r2SCAN predicts that an In atom (bonded to 5 O; 3.79 Å from the defect) at an O vacancy holding two H (charge +2; as one H on metal and a hydroxyl; the missing O was bonded to 2 In and 1 Zn; nearest metals In at 2.0 Å, In at 2.3 Å, Zn at 2.7 Å, Ga at 3.4 Å and Ga at 3.6 Å) in amorphous InGaZnO4 (a-InGaZnO4) (remark: such values missed their lab check, which had only other elements; a learned potential made the glass; the structure isn't a minimum in HSE06) has a quadrupole coupling C_Q of ¹¹⁵In of 214 MHz and a field-gradient asymmetry η of 0.59.